Simulation summary

Within PBEsol, BaMgGe (space group Cmcm) is found to have a density of states N(E) averaged over approximately E$_{F}$ ± 0.4 eV of 0.256 states/eV per atom.